Computed values

Within HSE06 (relaxed in HSE06), fluorine incorporated in place of oxygen in an amorphous InGaZnO4 network quenched at 270 kelvin per picosecond (oxygen site, original nearest neighbors: Ga 1.82 Å, In 2.14 Å, In 2.32 Å) (remark: a learned potential made the glass; not checked against measurements; one site in one model) is found to have a Fermi level, counted upwards from the conduction band minimum, at which the ion takes two electrons and parts into a neutral O vacancy and a distant ion (charge +1) of 0.43 eV.
Within HSE06 hybrid DFT, Cl_O in amorphous In-Ga-Zn-O (In:Ga:Zn = 1:1:2) (averaged across sites) (remark: a learned potential made the glass; not checked against measurements; the sites that gave a value needn't be typical) is found to have a Fermi level, counted upwards from the conduction band minimum, at which the ion takes two electrons and parts into a neutral O vacancy and a distant ion (charge +1) of 0.34 eV.